DFT results

orthorhombic Ag2SO4 in Fddd, (100) in-plane biaxial strain of -1%
functional: DFT-PBEsol
mh* (harmonic average over directions): 1.174 m₀
E_strain: 0.735 meV atom⁻¹
average in-plane stress (tensile positive): -0.791 GPa